DFT results

Calculations on HfZrTiGeO8 (P2) with PBEsol yield a computed energy gap of 3.1 eV. Calculations on a neutral Si vacancy in SiGe (Cmc21) (under +2.4% of biaxial strain in the (10-10) plane, 32-atom cell, Ge-rich) with PBEsol yield an E<sub>f</sub> of 2.8 eV. With LDA, we obtain for MoTe<sub>4</sub>Br (P-1, no. 2) (remark: doubtful: it includes the strain energy of another functional's geometry) a formation energy of -0.3 eV per atom. With PBE, we obtain for a neutral missing O atom (v<sub>O</sub>) in Na<sub>5</sub>CoSO<sub>2</sub> (P4/mmm, no. 123) (36-atom cell, μ<sub>i</sub> = μ<sub>i</sub>(pure element)) an E<sub>f</sub> of 5.7 eV. Calculations on ordered In<sub>0.5</sub>Al<sub>0.5</sub>P<sub>0.5</sub>As<sub>0.5</sub>(11-20) surface (R3m, no. 160) (t<sub>film</sub> = 12.4 Å) with PBE yield an IP of 5.1 eV. Calculations on As incorporated on the S sublattice (As<sub>S</sub>) (site 2 of 2) in Mg<sub>3</sub>S<sub>2</sub>Se (P3m1, no. 156) (1/8 substitution) with LAK (remark: doubtful: it includes the strain energy of another functional's geometry) yield a substitution energy E<sub>sub</sub> of 3.9 eV. With LDA, we obtain for an ultrathin sheet of H<sub>2</sub>P<sub>2</sub>ZrO<sub>6</sub> (P-3m1, no. 164) (2L) an electron affinity (EA) of 2.5 eV. Calculations on YCuAsP (P4/nmm, no. 129) with LDA yield an average DOS within approximately ±0.4 eV of the Fermi level of 0.197 states/eV per atom. Calculations on GaSc2AlN4 (Pm) with optB88-vdW yield a harmonic mean of the directional hole effective masses of 1.684 m₀. Calculations on SnPbO<sub>2</sub> (P4mm, no. 99) with r²SCAN+rVV10 yield an atomic volume of 18 Å³/atom. With PET-OMat-S (machine-learned potential), we obtain for NiPt(11-20) surface (P-6m2, no. 187) (t<sub>film</sub> = 8.0 Å) a surface formation energy of 2.2 J m⁻². With r2SCAN, we obtain for a neutral Ga-on-Sb antisite in InGaAsSb (P3m1) (36-atom cell, from the pure elements) (remark: doubtful: it includes the strain energy of another functional's geometry) an E<sub>f</sub> of 1.3 eV. Calculations on MnFe<sub>2</sub>Ni<sub>9</sub>(0001) surface (P-3m1, no. 164) (t<sub>film</sub> = 6.1 Å) with PBEsol yield a magnetization M of 1.2 μB per atom. Calculations on TiAlSi (Pm, no. 6) with r2SCAN yield an average DOS within approximately ±0.4 eV of the Fermi level of 0.457 states/eV per atom and a ΔE<sub>mix</sub> vs. Cmcm TiSi<sub>2</sub> and Cmcm TiAl<sub>2</sub> of -28.13 meV/atom. With r²SCAN+rVV10, we obtain for Nb substituting for V in TiVGe4 (F222) (1 in 6) an average DOS within approximately ±0.4 eV of the Fermi level of 0.417 states/eV per atom. Calculations on a neutral N interstitial (N<sub>i</sub>) in cubic InN (32-atom cell, N-rich growth conditions) with SevenNet-l3i5 (machine-learned potential) yield an E<sub>f</sub> of 2.4 eV. With PBEsol, we obtain for SnGeSi(100) surface (C2/m, no. 12) (H-terminated 12.4 Å slab) an E<sub>surf</sub> with the bulk solid and H<sub>2</sub> molecules as reference states of 0.367 J m⁻². Calculations on S incorporated on the B sublattice (S<sub>B</sub>) in α-MoB<sub>2</sub> (P6/mmm, no. 191) (1/16 substitution) with r2SCAN yield an average DOS within approximately ±0.4 eV of the Fermi level of 0.275 states/eV per atom. With LDA, we obtain for ordered Cd<sub>0.5</sub>Zn<sub>0.5</sub>Se<sub>0.5</sub>Te<sub>0.5</sub>(11-20) surface (R3m, no. 160) (t<sub>film</sub> = 8.4 Å) a computed energy gap of 1.4 eV. With PBEsol, we obtain for Hf substituting for Zr in ZrO2 (Pca21) (1 in 8) a lattice constant a of 5.252 Å, a b-axis lattice constant of 5.047 Å, a c lattice constant of 5.067 Å, an average distance from the dopant site to its 7 nearest neighbors of 2.137 Å and an atomic volume change ΔΩ/Ω<sub>0</sub> of -0.371 %. Calculations on a neutral missing O atom (v<sub>O</sub>) (site 3 of 4) in akdalaite (HAl<sub>5</sub>O<sub>8</sub>) (28-atom cell, μ<sub>i</sub> = μ<sub>i</sub>(pure element)) with PBE yield an E<sub>f</sub> of 6.7 eV. With PBE0@PBE, we obtain for a sheet of CdPbO2 (P4mm) (2 layers) (remark: doubtful) an electron affinity (EA) of 2.1 eV. With PBEsol, we obtain for TiTaO<sub>4</sub> (P2<sub>1</sub>/c, no. 14) (remark: doubtful: it includes the strain energy of another functional's geometry) a formation energy of -3.0 eV per atom. With PBEsol, we obtain for HfSiO<sub>4</sub>(110) surface (F-43m, no. 216) (t<sub>film</sub> = 8.7 Å) an average nearest-neighbour interatomic distance of 1.669 Å, a film thickness (nucleus to nucleus) of 8.677 Å and a shortest nearest-neighbor distance of 1.544 Å.